Calculated properties

Within HSE06, (Ti_MoV_Se) pair in suspended monolayer 2H-MoSe2 (remark: a lower bound, as the guest's own compounds aren't counted; not checked against measurements) is found to have a formation energy when neutral (Mo-rich, with Ti from hcp Ti) of 1.01 eV and a formation energy when neutral (Se-rich, with Ti from hcp Ti) of -0.14 eV.

Within rev-vdW-DF2, interstitial Ti inside the layer in free-standing monolayer 2H-WSe2 (remark: the same atoms are lower as another defect; not checked against measurements) is found to have a formation energy when neutral (from hcp Ti) of 3.20 eV.